DFT results

tetragonal AlZr$_2$Ge$_2$ (P4/mbm) | r²SCAN | density 6.45 g/cm³ | decomposition energy ΔE$_d$ (compound minus competing phases) 142 meV/atom | crystal binding energy relative to isolated atoms 5.14 eV/atom | total density of states (TDOS) at E$_F$ 0.53 per eV per atom
NaCrOF2 (Pnma) | r²SCAN | density 3.94 g/cm³ | crystal binding energy relative to isolated atoms 4.50 eV/atom
Cu2PdCl4 (P1), no spin | HSEsol | formation energy -0.6 eV/atom
orthorhombic CaLi$_2$I$_4$ (Pmn2$_1$) | r2SCAN+rVV10 | formation energy -1.5 eV/atom
InAlS2 (I4/mcm) | r²SCAN | mean atomic volume 23 Å3/atom
orthorhombic Na$_3$BAs$_2$ (Ibam) | r²SCAN | density 2.48 g/cm³ | decomposition energy ΔE$_d$ (compound minus competing phases) 193 meV/atom | crystal binding energy relative to isolated atoms 2.81 eV/atom
orthorhombic Fe$_2$Mn$_2$O$_5$ (Cmcm) | r2SCAN+U | largest local moment 4.15 μ_B | volume magnetization μ$_{0M}$ 0.00 T | energy gain of the FM state over the most stable alternative spin configuration -163 meV per magnetic atom
tetragonal KIF$_4$ (I4/mcm) | an optimally tuned hybrid (PBE-based) | optimally tuned short-range exact-exchange fraction 64.2 % | position variance ⟨r²⟩ − ⟨r⟩² of the tuning Wannier function 2.95 Å²
Ba3Fe4MoO12 (C2) | r2SCAN+U | net magnetization 0.0 Bohr magnetons per atom
KCoO2 (I-42d), transition: Néel | r2SCAN+U fit to orders, Monte Carlo | Néel temperature from energy mapping 680 K
orthorhombic Cd$_2$PdLa (Cmcm) | r²SCAN | formation energy -0.6 eV/atom
L10 NiCu (P4/mmm) | r²SCAN | formation energy 0.1 eV/atom
tetragonal Cr$_3$Sr$_2$As$_2$O$_2$ (I4/mmm) | r²SCAN | mean atomic volume 17 Å3/atom
4H-SnS$_2$ | HSE06 | theoretical direct band gap 2.39 eV; vs measured: SnS2 (CdI2 type, P-3m1): smallest direct gap = 2.88 eV (single crystal, forbidden direct transitions, optical absorption)
CsAu3S2 (P-3m1) | r²SCAN | r2SCAN high-frequency relative permittivity 5.58
monoclinic Sc$_2$LuLaO$_6$ (P2$_1$/m) | r²SCAN | density 6.55 g/cm³ | crystal binding energy relative to isolated atoms 7.14 eV/atom
K3BF6 (Fm-3m) | HSE06 | formation energy -2.7 eV/atom
Ac2CuSnO6 (P21/c) | r2SCAN+rVV10 | net magnetization 0.0 Bohr magnetons per atom
tetragonal CoPrGe (I4$_1$md) | PBE | density 7.33 g/cm³ | decomposition energy ΔE$_d$ (compound minus competing phases) 64 meV/atom | total density of states (TDOS) at E$_F$ 0.75 per eV per atom
KAuTe (P63/mmc) | r2SCAN+rVV10 | net magnetization 0.0 Bohr magnetons per atom
monoclinic NiMn$_3$Sr$_2$As$_4$ (C2/m) | r²SCAN | formation energy -0.8 eV/atom
AgInS2 (Pna21) | an optimally tuned hybrid (PBE-based) | optimally tuned short-range exact-exchange fraction 26.5 % | position variance ⟨r²⟩ − ⟨r⟩² of the tuning Wannier function 2.14 Å²
rhombohedral CrHg$_3$O$_2$F$_6$ (R-3m) | r2SCAN+U+rVV10 fit to orders | magnon bandwidth from energy mapping 9 meV | Curie–Weiss temperature Θ$_{CW}$ from exchange parameters fitted to magnetic orderings 27 K | spin stiffness D (fit to magnetic orderings) 47 meV Å²
AgCrF5 (C2/c), transition: Curie | PBE+U linear response, mean field | mean-field Curie temperature from linear-response theory 326 K
orthorhombic perovskite NbKO$_3$ | r²SCAN | theoretical energy gap 2.5 eV
monoclinic GaTl$_2$F$_5$ (P2$_1$/m) | PBE | formation energy -2.2 eV/atom
Cs2AsF5 (I4mm) | a learned potential, quasi-harmonic to first order, on a structure that the potential relaxed and DFT didn't | average linear thermal expansion coefficient at 300 K (machine-learning potential) 51.8 ppm/K | MLIP-predicted mode-averaged Gruneisen parameter at T = 300 K 1.65 | MLIP-predicted isochoric thermal pressure coefficient at 300 K 2.78 MPa/K | axial thermal expansivity along a at T = 300 K using a machine-learned force field 56.4 ppm/K | α$_b$ (300 K, MLIP) 56.4 ppm/K | thermal expansion coefficient along the c axis at 300 K from a machine-learned potential 42.6 ppm/K
monoclinic Ca(OH)Cl·5H$_2$O (C2) | r²SCAN | net magnetization 0.0 Bohr magnetons per atom
Lu6Cu2Sn (Immm) | r²SCAN | formation energy -0.3 eV/atom
tetragonal In$_2$FeO$_4$ (I4$_1$/amd) | r2SCAN+U | mean atomic volume 13 Å3/atom
RbBa2CaClF6 (P4/mbm) | the learned potential PET-MAD, at its own relaxed structure and not DFT's | MLIP-relaxed volume 19.44 Å3/atom | formation energy ΔE$_f$ with structures relaxed and evaluated by a machine-learned interatomic potential -3.731 eV/atom | MLIP energy above competing phases (MLIP-relaxed structures) 138 meV/atom
rhombohedral NbNaO$_3$ (R32) | r²SCAN | net magnetization 0.0 Bohr magnetons per atom